First-principles data

| crystal | symmetry | functional | offset of the lowest direct gap above the band gap computed with DD-r²SCANH [eV] |
|---|---|---|---|
| In2CaP2 | P63/mmc | DD-r2SCANH with spin-orbit coupling | 0.25 |
| In7Te10 | R32 | DD-r2SCANH with spin-orbit coupling | 0.00 |
| Cd3TeSe2 | Cmc21 | DD-r2SCANH with spin-orbit coupling | 0.00 |
| TlNbB2O6 | Pna21 | DD-r2SCANH with spin-orbit coupling | 0.06 |
| ordered In1.5Al0.5O3 | R-3 | DD-r2SCANH with spin-orbit coupling | 0.15 |
| carobbiite (potassium fluoride) | - | DD-r2SCANH | 0.00 |
| SnK2Se3 | Cmce | DD-r2SCANH with spin-orbit coupling | 0.00 |
| SrGeB2O6 | R-3 | DD-r2SCANH with spin-orbit coupling | 0.31 |
| Mg2CdTe3 | Cc | DD-r2SCANH with spin-orbit coupling | 0.00 |
| Mg3Te2Se | Cmc21 | DD-r2SCANH with spin-orbit coupling | 0.00 |
| In2S5 | P21/c | DD-r2SCANH with spin-orbit coupling | 0.09 |